How well do first-principles methods describe SrAl2O4 (P6322)?

Lattice constant c
- calculated, hybrid DFT (HSE06): 8.685 Å
- measured: 8.44 Å

Lattice constant a
- calculated, hybrid DFT (HSE06): 5.107 Å
- measured: 5.13 Å